harmonic transition-state theory on RPBE//rev-vdW-DF2 predicts that O–H bond scission in adsorbed OH on Rh(111) with an O precoverage of 11.9 × 10^14 cm⁻² (lateral cell area: 1.01 nm²) has a log10 of the forward rate constant in s⁻¹ (200 °C) of -2.4, a log10 of the forward rate constant in s⁻¹ (300 °C) of 0.3, a log10 of the forward rate constant in s⁻¹ (400 °C) of 2.2 and a log10 of the backward rate constant in s⁻¹ (300 °C, per site at unit coverages) of 5.3.